First-principles data

We ran PET-OMAD-S (machine-learned potential) on tetragonal GaIn₅Pd₂Ir₄ (I4/mmm, #139) and found that its VRH shear modulus G is 56.40 GPa, its modulus of elasticity (Hill average) is 152.1 GPa, its highest Γ-point phonon frequency of the simulation cell is 212.3 1/cm, its mixing energy relative to Ir₂PdGa₃ and Ir₂PdIn₃ in the P4/mmm structure is 7.027 meV atom⁻¹, its Poisson's ratio (Voigt–Reuss–Hill average) is 0.348 and its longitudinal sound velocity vl (polycrystalline) is 4.192 km s⁻¹.

We ran SevenNet-0 (machine-learned potential) on rhombohedral SnZn₂Ba (R3̄m, #166) and found that its VRH shear modulus G is 7.86 GPa, its modulus of elasticity (Hill average) is 21.96 GPa, its elastic stiffness c11 is 51.46 GPa, its elastic stiffness c12 is 34.15 GPa, its elastic stiffness c13 is 28.08 GPa and its elastic stiffness c33 is 41.88 GPa.